First-principles data

COOH(ads) on Ir(211) (1.6 CH3C5H4/nm² preadsorbed), 1.82 nm² of surface per periodic cell by rev-vdW-DF2 => shortest adsorbate-to-substrate O–Ir bond distance 2.15 Å, shortest adsorbate-to-substrate C–Ir bond distance 1.97 Å, longest oxygen-carbon bond length in the adsorbate 1.35 Å, O-H bond length of the adsorbed species 0.98 Å